Calculated properties

[HSE06 hybrid DFT] Y2Sb (P4/nmm, #129): elastic constant C33 = 157.6 GPa, elastic constant C44 = 36.93 GPa, Poisson's ratio (Hill average) = 0.242, longitudinal speed of sound in a polycrystal = 4.488 km/s, transverse speed of sound in a polycrystal = 2.617 km/s, elastic Debye temperature = 284.1 K
[DFT (PBEsol)] Ti2NbMo3 (R-3m, #166): elastic constant C33 = 290.2 GPa, elastic constant C44 = 57.04 GPa, Poisson's ratio (Hill average) = 0.348, longitudinal speed of sound in a polycrystal = 5.976 km/s, transverse speed of sound in a polycrystal = 2.888 km/s, elastic Debye temperature = 376.8 K
[DFT (PBEsol)] Pb3Nb2HfO9 (P-3m1, #164): elastic constant C33 = 210.5 GPa, elastic constant C44 = 89.76 GPa, Poisson's ratio (Hill average) = 0.378, longitudinal speed of sound in a polycrystal = 5.196 km/s, transverse speed of sound in a polycrystal = 2.300 km/s, elastic Debye temperature = 325.0 K
[HSE06 hybrid DFT] Pt3Se2 (R32, #155): elastic constant C33 = 229.3 GPa, elastic constant C44 = 19.20 GPa, Poisson's ratio (Hill average) = 0.386, longitudinal speed of sound in a polycrystal = 3.600 km/s, transverse speed of sound in a polycrystal = 1.552 km/s, elastic Debye temperature = 196.9 K
[DFT (PBEsol)] TaNbC2 (P-6m2, #187): elastic constant C33 = 615.0 GPa, elastic constant C44 = 98.81 GPa, Poisson's ratio (Hill average) = 0.298, longitudinal speed of sound in a polycrystal = 6.867 km/s, transverse speed of sound in a polycrystal = 3.686 km/s, elastic Debye temperature = 551.6 K
[DFT (PBEsol)] TiMo8 (I4/mmm, #139): elastic constant C33 = 464.6 GPa, elastic constant C44 = 96.39 GPa, Poisson's ratio (Hill average) = 0.307, longitudinal speed of sound in a polycrystal = 6.473 km/s, transverse speed of sound in a polycrystal = 3.418 km/s, elastic Debye temperature = 458.2 K
[DFT (PBEsol)] MgZrSe2 (P63/mmc, #194): elastic constant C33 = 167.1 GPa, elastic constant C44 = 65.27 GPa, Poisson's ratio (Hill average) = 0.254, longitudinal speed of sound in a polycrystal = 5.296 km/s, transverse speed of sound in a polycrystal = 3.043 km/s, elastic Debye temperature = 372.0 K
[r2SCAN meta-GGA] W3GaC2 (P63/mmc, #194): elastic constant C33 = 376.0 GPa, elastic constant C44 = 120.7 GPa, Poisson's ratio (Hill average) = 0.318, longitudinal speed of sound in a polycrystal = 5.267 km/s, transverse speed of sound in a polycrystal = 2.722 km/s, elastic Debye temperature = 392.2 K
[r2SCAN meta-GGA] Li4MnPd5 (P4/mmm) (remark: not the ground state): elastic constant C33 = 126.3 GPa, elastic constant C44 = 50.05 GPa, Poisson's ratio (Hill average) = 0.315, longitudinal speed of sound in a polycrystal = 4.299 km/s, transverse speed of sound in a polycrystal = 2.232 km/s, elastic Debye temperature = 313.1 K
[r2SCAN meta-GGA] Ba2SbBr (R-3m, #166), keeping the Ba2BiBr lattice: elastic constant C33 = 22.72 GPa, elastic constant C44 = 14.01 GPa, Poisson's ratio (Hill average) = 0.245, longitudinal speed of sound in a polycrystal = 2.839 km/s, transverse speed of sound in a polycrystal = 1.650 km/s, elastic Debye temperature = 154.9 K
[HSE06 hybrid DFT] SrPtSn2Ge (I4mm, #107): elastic constant C33 = 125.0 GPa, elastic constant C44 = 35.99 GPa, Poisson's ratio (Hill average) = 0.294, longitudinal speed of sound in a polycrystal = 3.882 km/s, transverse speed of sound in a polycrystal = 2.095 km/s, elastic Debye temperature = 241.2 K
[DFT (PBEsol)] Ag8Ga (I4/mmm): elastic constant C33 = 138.0 GPa, elastic constant C44 = 45.33 GPa, Poisson's ratio (Hill average) = 0.386, longitudinal speed of sound in a polycrystal = 3.855 km/s, transverse speed of sound in a polycrystal = 1.664 km/s, elastic Debye temperature = 219.7 K
[r2SCAN+D3(BJ)] hexagonal close-packed Ar: elastic constant C33 = 6.73 GPa, elastic constant C44 = 1.64 GPa, Poisson's ratio (Hill average) = 0.249 [experiment: Ar (solid, Fm-3m): Poisson's ratio = 0.261 (76.8 K, Hill average of single-crystal elastic constants)]
[DFT (PBEsol)] Ba2TiSnO6 (P4/mmm): elastic constant C33 = 302.3 GPa, elastic constant C44 = 106.6 GPa, Poisson's ratio (Hill average) = 0.238, longitudinal speed of sound in a polycrystal = 6.726 km/s, transverse speed of sound in a polycrystal = 3.942 km/s, elastic Debye temperature = 549.4 K
[r2SCAN meta-GGA] SrZn4Ge3 (P4/mmm, #123): elastic constant C33 = 102.6 GPa, elastic constant C44 = 42.06 GPa, Poisson's ratio (Hill average) = 0.304, longitudinal speed of sound in a polycrystal = 4.207 km/s, transverse speed of sound in a polycrystal = 2.233 km/s, elastic Debye temperature = 277.2 K
[DFT (PBEsol)] Hf3Si2 (P4/mbm): elastic constant C33 = 206.5 GPa, elastic constant C44 = 125.1 GPa, Poisson's ratio (Hill average) = 0.226, longitudinal speed of sound in a polycrystal = 5.065 km/s, transverse speed of sound in a polycrystal = 3.013 km/s, elastic Debye temperature = 382.1 K